Simulation summary

SrMgFe4O7 (Cc) by r²SCAN+U → net magnetic moment μ 0.00 μ_B/atom
CaCu3Co4O12 (Im-3) by r2SCAN (remark: the magnetic order is undecided) → net magnetic moment μ 0.05 μ_B/atom
Nowotny–Juza LiMgAs by r2SCAN → net magnetic moment μ 0.00 μ_B/atom
Au3PTe4 (Pmn21) by r²SCAN+rVV10 → net magnetic moment μ 0.00 μ_B/atom
Na2B2Se7 (C2/c) by r2SCAN → net magnetic moment μ 0.00 μ_B/atom
SrZrP2 (R-3m) by r2SCAN → net magnetic moment μ 0.00 μ_B/atom
Sc2V4O9 (P-3c1) by HSE06 → net magnetic moment μ 0.00 μ_B/atom
BiSb3Se6 (Pmc21) by r²SCAN+rVV10 → net magnetic moment μ 0.00 μ_B/atom
NbRh (P4/mmm) by r²SCAN+rVV10 → net magnetic moment μ 0.00 μ_B/atom
Cu2MnI4 (I-42m) by r2SCAN → net magnetic moment μ 0.00 μ_B/atom
Mg5Se4S (Immm) by r2SCAN → net magnetic moment μ 0.00 μ_B/atom
Bi2Sn2Te2S3 (P-3m1) by r²SCAN+rVV10 → net magnetic moment μ 0.00 μ_B/atom
Tb3CoNi (C2/m) by r2SCAN (remark: 4f moments left out) → net magnetic moment μ 0.00 μ_B/atom
PbSiO4 (I-4) by r2SCAN → net magnetic moment μ 0.00 μ_B/atom
CaZn2O3 (Imm2) by r²SCAN+rVV10 → net magnetic moment μ 0.00 μ_B/atom
In2Te2Se (R-3m) by r²SCAN+rVV10 → net magnetic moment μ 0.00 μ_B/atom
YBO3 (yttrium borate) (R-3c) by r2SCAN → net magnetic moment μ 0.00 μ_B/atom
BaGa4 (I4/mmm) by r2SCAN → net magnetic moment μ 0.00 μ_B/atom
CaLa12Ni6 (Im-3) by r2SCAN (remark: the magnetic order is undecided) → net magnetic moment μ 0.09 μ_B/atom
Rb3Au3Sb2 (R-3m) by r²SCAN+rVV10 → net magnetic moment μ 0.00 μ_B/atom
Ti4GeSb2 (I4/mcm) by r2SCAN (remark: the magnetic order is undecided) → net magnetic moment μ 0.00 μ_B/atom
InGaAsP (R3m) by r²SCAN+rVV10 → net magnetic moment μ 0.00 μ_B/atom
LaMnN2 (Pmmn) by r2SCAN → net magnetic moment μ 0.00 μ_B/atom
HfTaFe4 (P-3m1) by r2SCAN → net magnetic moment μ 1.32 μ_B/atom
hexagonal CsNiF3 (P63/mmc) by r²SCAN+U (remark: the magnetic order is undecided) → net magnetic moment μ 0.40 μ_B/atom [measured: CsNiF3 (phase not stated): saturation moment per atom 0.12 μB (4.2 K, not the form ordering near 2.7 K)]
Tc2Ge (I4/mmm) by r2SCAN → net magnetic moment μ 0.00 μ_B/atom
TiVB2 (Amm2) by r2SCAN → net magnetic moment μ 0.00 μ_B/atom
HfMoSi (Pnma) by r2SCAN → net magnetic moment μ 0.00 μ_B/atom
NiGeO2 (C2/m) by r²SCAN+U → net magnetic moment μ 0.00 μ_B/atom
Ag2B2Te3S (C2) by HSE06 → net magnetic moment μ 0.00 μ_B/atom
Mn2Co3Ga (Cmmm) by r2SCAN → net magnetic moment μ 0.00 μ_B/atom
HfTaV4 (F-43m) by r2SCAN (remark: the magnetic order is undecided) → net magnetic moment μ 0.32 μ_B/atom